{"compound": "rutile-type PdF2", "space_group": "P42/mnm", "method": "LDA", "N(E) within ~0.2 eV of EF [states/eV per atom]": 0.770}
{"compound": "FeMo", "space_group": "Pm-3m, no. 221", "method": "GGA-PBE", "cell volume per atom [Å³/atom]": 13.7}
{"compound": "SnSi2CGe2", "space_group": "Imm2, no. 44", "method": "MACE-MPA-0 (machine-learned potential)", "remark": "doubtful: it relaxed to a cell whose proportions differ from the given one's by over 8%", "arithmetic mean of the Voigt and Reuss shear moduli [GPa]": 24.61, "Young's modulus (Voigt–Reuss–Hill average) [GPa]": 66.86}
{"compound": "GaAl3B2N6", "space_group": "Cm, no. 8", "method": "vdW-DF-cx", "remark": "doubtful", "directionally averaged hole effective mass (harmonic mean) [m₀]": 0.887}
{"compound": "Ba2SrSi6", "space_group": "C2/m, no. 12", "method": "GGA-PBEsol", "remark": "without LO-TO splitting", "maximum zone-center phonon frequency (no LO-TO splitting) [1/cm]": 416}
{"compound": "GaAl2N3", "space_group": "Cm, no. 8", "system": "neutral gallium vacancy (VGa) (site 2 of 2), 24-atom cell, from the pure elements", "method": "PET-OMat-S (machine-learned potential)", "energy of formation [eV]": 7.25}
{"compound": "GaGeTe", "space_group": "R-3m", "system": "sheet, 1 layer", "method": "r²SCAN+D3(BJ)", "electron affinity [eV]": 4.03}
{"compound": "WSSe", "space_group": "R3m, no. 160", "system": "2D form, 3 layers", "method": "SCAN", "remark": "doubtful", "electron affinity [eV]": 3.37}
{"compound": "Na3CaYSe4", "space_group": "P-43m, no. 215", "system": "neutral calcium antisite on the sodium site (CaNa), 36-atom cell, from the pure elements", "method": "GGA-PBE", "energy of formation [eV]": 0.15}
{"compound": "vacancy-ordered double perovskite dipotassium hexabromoplatinate", "system": "(1 1 1) facet, 6.1 Å film", "method": "HSE06@PBE", "calculated Eg [eV]": 2.61}
{"compound": "CoSi2", "system": "(111) film, about 12 Å thick, with W for the outermost Si", "method": "GGA-PBEsol", "electron work function [eV]": 4.35}
{"compound": "GaAl3O6", "space_group": "R3, no. 146", "system": "tin-for-gallium substitution (SnGa), 1 in 4", "method": "MACE-MPA-0 (machine-learned potential)", "substitution energy [eV]": 2.26}